DFT results

When TlTaCl$_6$ (thallium tantalum chloride) (C2/c, no. 15) is calculated with r2SCAN, of the electrons alone, at long wavelengths, the birefringence δ is 0.080 and the refractive index is 2.012.

We ran r2SCAN, of the electrons alone, at long wavelengths on ZnBeSi$_2$O$_6$ (R$\bar{3}$, no. 148) and found that its birefringence δ is 0.009 and its refractive index is 1.557.

We ran r2SCAN, of the electrons alone, at long wavelengths on Ga$_2$TeS$_2$ (I4$_1$md, no. 109) and found that its birefringence δ is 0.076 and its refractive index is 2.454.

We ran r2SCAN, of the electrons alone, at long wavelengths on hexagonal LaCl$_3$ and found that its birefringence δ is 0.077 and its refractive index is 1.900. Experiment gives LaCl3 (P63/m) a refractive index of 1.9 (at 335 nm, at emission peak wavelength).

We ran r2SCAN, of the electrons alone, at long wavelengths on KNaZn$_2$P$_2$ (potassium sodium zinc phosphide) (Pmma, no. 51) and found that its birefringence δ is 0.773 and its refractive index is 2.708.

We ran r2SCAN, of the electrons alone, at long wavelengths on Zr(SCN)$_2$S (C2/m, no. 12) and found that its birefringence δ is 0.769 and its refractive index is 2.364.

When Na$_2$ThSb$_2$ (sodium thorium antimonide) (P$\bar{3}$m1, no. 164) is calculated with r2SCAN, of the electrons alone, at long wavelengths, the birefringence δ is 0.710 and the refractive index is 3.209.

We ran HSE06, of the electrons alone, at long wavelengths on CsBrF$_4$ (C2/m, no. 12) and found that its birefringence δ is 0.196 and its refractive index is 1.494.

When Cs$_2$Hf(BO$_3$)$_2$ (R$\bar{3}$m, no. 166) is calculated with r2SCAN, of the electrons alone, at long wavelengths, the birefringence δ is 0.140 and the refractive index is 1.772.

When NaAuSe (Cmcm) is calculated with r2SCAN, of the electrons alone, at long wavelengths, the birefringence δ is 0.538 and the refractive index is 2.431.

We ran r2SCAN, of the electrons alone on ScOI (C2/m, no. 12) and found that its birefringence δ is 0.244 and its refractive index is 2.166.

We ran r2SCAN, of the electrons alone, at long wavelengths on tetragonal TlS (I4/mcm) and found that its birefringence δ is 0.311 and its refractive index is 2.921.